Simulation summary

ωB97M-V//r2SCAN+rVV10 predicts that H2 adsorbed on a full inhibitor layer of (dimethylamino)trimethylsilane (bound by SiMe3(NMe2) + H* → SiC3H9* + C2H7N; 0.7 per nm²) on SiOCH model surface of methylated a-SiO₂ (2.8 Si-CH₃/nm², 1.4 OH/nm²) (cell footprint 1.45 nm²) (remark: r2SCAN+rVV10 missed its lab check on layers' densities and losses; one patch of a glass that a learned potential made; the slab may have a lower form) has a molecular adsorption energy (negative if bound) of -0.04 eV.

r2SCAN+rVV10 gives HfCl4 adsorbed on a full inhibitor layer of acetic acid (bound by AcOH + NH2* → C2H3O2* + NH3; 4.3 per nm²), less one molecule per cell, on amorphous Si₃N₄ film surface with NH₂ and NH site densities of 4.3 and 4.3 nm⁻², respectively (cell footprint 1.16 nm²) (remark: not checked against measurements; one patch of a glass that a learned potential made; the slab has a lower form) a molecular adsorption energy (negative if bound) of -2.12 eV.